Computed values

| compound | symmetry | system | theory | result |
|---|---|---|---|---|
| Y4PdNi2Zn | R-3m | - | GGA-PBEsol | lowest optical-branch frequency at the BZ center (negative for an imaginary mode) 60.09 1/cm |
| ThZrTiO6 | Cm, No. 8 | under uniaxial strain of -1.6% in the [100] direction | r2SCAN+rVV10 | volume per atom 13.6 Å3/atom |